DFT results

GaSBr in Pmmn | revPBE+D3 | shear modulus (Hill average) 23.21 GPa | Young's modulus (Hill average) 55.46 GPa | Poisson's ratio (Hill average) 0.195
ordered Ga0.5Al0.5BSb2 in Pmm2 | PET-MAD-S 1.6 (machine-learned potential) (remark: doubtful: it includes the strain energy of another functional's geometry) | formation energy 0.65 eV/atom
AuBiS2 in P3m1 | PET-OMAD-S (machine-learned potential) | elastic constant C11 50.84 GPa | elastic constant C12 79.79 GPa | elastic constant C13 38.76 GPa | elastic constant C33 74.12 GPa | elastic constant C44 -25.07 GPa
Cd3SeTe2 in P3m1, at 3 GPa | bond-order (force field) | lowest optical phonon at the zone centre (negative if imaginary) 39.62 cm⁻¹